Computed values

added V atom in a-W36Si14N50, initial guess: largest voids, structure relaxed, mean across sites by PBEsol on r2SCAN geometries (remark: the same calculation in r2SCAN missed its lab check; a learned potential made the glass; the glass settled further at some sites; single hops understate the barrier to diffusion) -> lowest single-hop migration barrier 1.35 eV, solution energy at the easiest hop's saddle against bulk V 0.54 eV